crystal	symmetry	system	functional	remark	result
Nb2CN	#36	neutral C-on-N antisite (CN), 32-site supercell	r²SCAN	-	density of states within about 0.4 eV of the Fermi level 0.542 states/eV per atom
Fe3ZnAl4	#123	neutral Al-on-Fe antisite (AlFe) (site 1 of 3), 32-site supercell	r²SCAN	doubtful	density of states within about 0.4 eV of the Fermi level 0.527 states/eV per atom; spin polarisation near the Fermi level -38.03 %; net spin moment of the cell 14.03 μB; largest spin moment on one atom 2.381 μB
Ti2FeCoSb2	P-4m2	Nb substituting for Ti, 1 in 8	r²SCAN	-	density of states within about 0.4 eV of the Fermi level 0.309 states/eV per atom; spin polarisation near the Fermi level -75.79 %; net spin moment of the cell 3 μB; largest spin moment on one atom 1.887 μB
IrPtCuAl	#216	substitutional Fe on the Pt site (FePt), 1/8 substitution	GGA-PBEsol	-	density of states within about 0.4 eV of the Fermi level 0.464 states/eV per atom; spin polarisation near the Fermi level -27.49 %; net spin moment of the cell 3.568 μB; largest spin moment on one atom 2.682 μB
Fr2CrSe2	#72	substitutional Cu on the Cr site (CuCr), 1/6 substitution	GGA-PBEsol	-	density of states within about 0.4 eV of the Fermi level 0.440 states/eV per atom; spin polarisation near the Fermi level 99.62 %; net spin moment of the cell 19 μB; largest spin moment on one atom 3.423 μB
TiCrC	#160	neutral Cr-site vacancy (VCr), 36-site supercell	HSE	-	density of states within about 0.4 eV of the Fermi level 0.499 states/eV per atom
TiTa5Ni2	P-4m2	-	r²SCAN	-	density of states within about 0.4 eV of the Fermi level 0.730 states/eV per atom; shear modulus (Hill average) 102.1 GPa; Young's modulus (Hill average) 262.4 GPa; elastic constant C11 413.2 GPa; elastic constant C12 102.0 GPa; elastic constant C13 104.3 GPa
Zr2Ti2CrN5	#139	-	GGA-PBEsol	-	density of states within about 0.4 eV of the Fermi level 0.396 states/eV per atom; spin polarisation near the Fermi level 0.03 %; largest spin moment on one atom 2.332 μB
Ni3AuO	#221	neutral Ni-on-Au antisite (NiAu), 35-site supercell	r²SCAN+rVV10	-	density of states within about 0.4 eV of the Fermi level 0.924 states/eV per atom; spin polarisation near the Fermi level -19.47 %; net spin moment of the cell 3.34 μB; largest spin moment on one atom 0.973 μB
B11 TiCu	-	substitutional Mn on the Ti site (MnTi), 1/16 substitution	GGA-PBEsol	-	density of states within about 0.4 eV of the Fermi level 0.642 states/eV per atom; spin polarisation near the Fermi level 5.19 %; net spin moment of the cell 1.879 μB; largest spin moment on one atom 2.459 μB
TiCuAl6	Cmmm	neutral C interstitial, 32-atom cell	HSE	-	density of states within about 0.4 eV of the Fermi level 0.297 states/eV per atom
MgCdTa2Cu8	#115	-	r²SCAN	-	density of states within about 0.4 eV of the Fermi level 0.625 states/eV per atom; energy of mixing from MgTaCu4 and CdTaCu4 in the F-43m structure -3.700 meV/atom